Calculated properties

polar orthorhombic Hf0.5Zr0.5O2 (space group 29) with cation-site La at 12.5% and compensating O vacancies on 3.12% of the O sublattice, (111) film, +2% biaxial strain, one Hf14Zr14La4O62 SQS
functional: HSE06 on r2SCAN+rVV10 geometries
remark: not checked against measurements; the polar phase is strongly distorted
calculated band gap (counting any defect levels): 5.40 eV

monoclinic (P21/c) Hf0.5Zr0.5O2 with Mg on 3.12% of the cation sites and compensating vacancies on 1.56% of the O sites, clamped to the polar phase's (111) plane at +3% biaxial strain, in its own lowest orientation, one quasi-random Zr16Hf15MgO63 cell
functional: r²SCAN
remark: not checked against measurements
calculated band gap (counting any defect levels): 4.27 eV

wurtzite ZnO with Sr on 25% of the cation sites, stress-free, one quasi-random Zn36Sr12O48 cell
functional: HSE06 on r2SCAN+rVV10 geometries
remark: this method missed its lab check
calculated band gap (counting any defect levels): 2.98 eV

wurtzite GaN co-doped with Zn (12.5% of cation sites) and Si (12.5% of cation sites), σ = 0, single SQS configuration, Ga36Zn6Si6N48
functional: HSE06 on r2SCAN+rVV10 geometries
remark: this method missed its lab check
calculated band gap (counting any defect levels): 2.64 eV

antipolar orthorhombic (Pbca) ZrO2 with Gd on 6.25% of the cation sites, Ga on 6.25% of the cation sites and compensating vacancies on 3.12% of the O sites, stress-free, one quasi-random Zr28Gd2Ga2O62 cell
functional: r2SCAN+rVV10
remark: not checked against measurements; 4f levels left out
calculated band gap (counting any defect levels): 4.08 eV

tetragonal (P42/nmc) ZrO2 with Y on 9.38% of the cation sites and V on 9.38% of the cation sites, stress-free, one quasi-random Zr26Y3V3O64 cell
functional: r2SCAN+rVV10
remark: not checked against measurements
calculated band gap (counting any defect levels): 2.53 eV

Hf-alloyed CaTiO3 perovskite with 4 Hf on the Ti sublattice per 8 formula units, one quasirandom arrangement, vanishing stress tensor, sp. gr. P1
functional: DD-PBE0 on r2SCAN+rVV10 geometries
remark: not checked against measurements
calculated band gap: 4.80 eV

polar orthorhombic (Pca21) Hf0.5Zr0.5O2 with Ca on 6.25% of the cation sites and W on 6.25% of the cation sites, stress-free, one quasi-random Hf14Zr14Ca2W2O64 cell
functional: HSE06 on r2SCAN+rVV10 geometries
remark: not checked against measurements
calculated band gap (counting any defect levels): 3.99 eV